{"compound": "one chlorine atom incorporated on the silicon sublattice in the outermost plane of the silicon-terminated (021) face of ZrSi2", "system": "axes c < a < b, Cl relaxes off the site", "method": "r2SCAN+rVV10 on rescaled rev-vdW-DF2 geometries", "remark": "the same calculation in rev-vdW-DF2 missed its lab check on pure metals", "ΔE for host + HCl(g) → host with Cl replacing one Si + ½ H2(g) + Si(s) [eV]": -1.98, "segregation energy E_seg with respect to the same type of site at a depth of 5.6 Å (negative if this site is favoured) [eV]": -4.04}